Simulation summary

Q: What does PET-OMat-S (machine-learned potential) give for an epsilon-FeSi-type NiSi(001) slab (4.5 Å thick film)?
A: The surface energy γ is 0.93 J m⁻².

Task: estimate the MACE-MPA-0 (machine-learned potential) result for a MoSnSi(0001) slab (P3$_2$12) (11.7 Å thick film).
Answer: surface energy γ 0.80 J m⁻²

Q: What does r2SCAN give for the (100) surface of LaPd2As2 (I4/mmm) (6.5 Å film) (remark: doubtful: it includes the strain energy of another functional's geometry)?
A: The surface energy γ is 1.15 J m⁻².

Q: What does CHGNet 0.3.0 (machine-learned potential) give for a MgZn$_3$O$_4$(010) slab (Amm2) (11.7 Å thick film) (remark: doubtful: the cell's symmetry or starting geometry may have kept it from a lower structure)?
A: The surface energy γ is 2.10 J m⁻².

Q: What does EAM (force field) give for a Co$_2$PtCu(110) slab (Pmmm) (4.2 Å thick film)?
A: The surface energy γ is 2.25 J m⁻².

Q: What does PBE+D3(BJ) give for a LiMg$_2$(0001) slab (P6$_3$/mmc) (22.7 Å thick film)?
A: The surface energy γ is 0.93 J m⁻².

Q: What does PBEsol give for a TiSi(100) slab (Cmmm) (14.5 Å thick film)?
A: The surface energy γ is 1.77 J m⁻².

Task: estimate the rSCAN result for the (100) surface of Ga2Al3As5 (I-4m2) (4.1 Å film) (remark: doubtful: it includes the strain energy of another functional's geometry).
Answer: surface energy γ 0.63 J m⁻²

Q: What does SevenNet-l3i5 (machine-learned potential) give for a fergusonite YNbO$_4$(010) slab (10.9 Å thick film)?
A: The surface energy γ is 0.98 J m⁻².

Task: estimate the rev-vdW-DF2 result for a Cd$_2$Zn$_3$S$_5$(11$\bar{2}$0) slab (R3m) (6.0 Å thick film) (remark: doubtful: it includes the strain energy of another functional's geometry).
Answer: surface energy γ 0.53 J m⁻²

Q: What does PBE give for a VNbS$_4$(010) slab (Cmmm) (8.3 Å thick film) (remark: doubtful: it includes the strain energy of another functional's geometry)?
A: The surface energy γ is 0.19 J m⁻².

Q: What does PBE give for an YNi$_2$P$_2$(100) slab (I4/mmm) (7.7 Å thick film) (remark: doubtful: it includes the strain energy of another functional's geometry)?
A: The surface energy γ is 1.60 J m⁻².

Task: estimate the PBE result for an Au$_2$O$_3$(010) slab (Fdd2) (12.8 Å thick film) (remark: doubtful: it includes the strain energy of another functional's geometry).
Answer: surface energy γ 1.32 J m⁻²

Task: estimate the r2SCAN result for a NaLuS$_2$(11$\bar{2}$0) slab (R$\bar{3}$m) (7.7 Å thick film).
Answer: surface energy γ 0.93 J m⁻²

Task: estimate the PBE result for a rutile VO$_2$(100) slab (6.9 Å thick film).
Answer: surface energy γ 0.54 J m⁻²

Q: What does PET-MAD-S 1.6+D3(BJ) (machine-learned potential) give for a TaP(110) slab (I4$_1$md) (4.7 Å thick film)?
A: The surface energy γ is 2.56 J m⁻².

Q: What does PET-MAD-S 1.6 (machine-learned potential) give for a TiTa$_3$C$_3$(11$\bar{2}$0) slab (R3m) (6.1 Å thick film)?
A: The surface energy γ is 3.71 J m⁻².

Task: estimate the PBE+D3 result for the (001) surface of rock-salt AgCl (Fm-3m) (10.9 Å film) (remark: doubtful: it includes the strain energy of another functional's geometry).
Answer: surface energy γ 0.36 J m⁻²

Q: What does MACE-MPA-0 (machine-learned potential) give for an InAlO$_3$(11$\bar{2}$0) slab (R3m) (11.4 Å thick film)?
A: The surface energy γ is 1.10 J m⁻².

Task: estimate the MACE-MPA-0 (machine-learned potential) result for a TaNi$_2$(110) slab (I4/mmm) (11.2 Å thick film).
Answer: surface energy γ 1.99 J m⁻²

Task: estimate the PBEsol+D3 result for a zinc blende ZnS(110) slab (F$\bar{4}$3m) (3.9 Å thick film).
Answer: surface energy γ 0.71 J m⁻²

Task: estimate the PBEsol result for a TaNb$_2$N$_3$(10$\bar{1}$0) slab (R32) (4.4 Å thick film).
Answer: surface energy γ 3.34 J m⁻²

Q: What does revPBE give for a ZrPtSi$_2$(010) slab (Pmc2$_1$) (20.8 Å thick film) (remark: doubtful: it includes the strain energy of another functional's geometry)?
A: The surface energy γ is 2.30 J m⁻².

Task: estimate the LDA result for the (001) surface of beta-ZrSi (Cmcm) (17.0 Å film) (remark: doubtful: it includes the strain energy of another functional's geometry).
Answer: surface energy γ 2.11 J m⁻²

Q: What does PBEsol give for an AgInTe$_2$(11$\bar{2}$0) slab (R3m) (4.7 Å thick film) (remark: doubtful: it includes the strain energy of another functional's geometry)?
A: The surface energy γ is 0.23 J m⁻².

Task: estimate the PBE+D3(BJ) result for a Cu$_2$InAlO$_4$(10$\bar{1}$0) slab (P$\bar{3}$m1) (10.6 Å thick film) (remark: doubtful: it includes the strain energy of another functional's geometry).
Answer: surface energy γ 0.80 J m⁻²

Q: What does PET-MAD-S 1.6 (machine-learned potential) give for the (11-20) surface of HfTa (R-3m) (9.1 Å film)?
A: The surface energy γ is 2.16 J m⁻².

Q: What does LDA give for a Ni$_2$Cu$_5$(100) slab (C2/m) (8.2 Å thick film) (remark: doubtful: it includes the strain energy of another functional's geometry)?
A: The surface energy γ is 2.24 J m⁻².

Task: estimate the r2SCAN result for the (11-20) surface of VTaC2 (R-3m) (9.2 Å film) (remark: doubtful: it includes the strain energy of another functional's geometry).
Answer: surface energy γ 3.33 J m⁻²

Q: What does PET-MAD-S 1.6 (machine-learned potential) give for a B2 IrAl(110) slab (Pm$\bar{3}$m) (10.6 Å thick film)?
A: The surface energy γ is 2.21 J m⁻².

Task: estimate the PBE result for a Mg$_2$ZnO$_3$(001) slab (Immm) (18.2 Å thick film).
Answer: surface energy γ 1.99 J m⁻²

Q: What does MACE-MPA-0 (machine-learned potential) give for a (001)-oriented surface of hydrophilite (CaCl$_2$) (4.1 Å thick film) (remark: doubtful)?
A: The surface energy γ is 0.20 J m⁻².